{"formula": "Ta(NMe2)5 adsorbed on amorphous SiO2 with 4.1 Si-CH3 per nm²", "case": "undissociated, 0.69 molecules/nm²", "xc": "r2SCAN+rVV10", "remark": "not checked against measurements; one small patch, and a learned potential made the glass", "adsorption energy (negative if bound) [eV]": -0.69}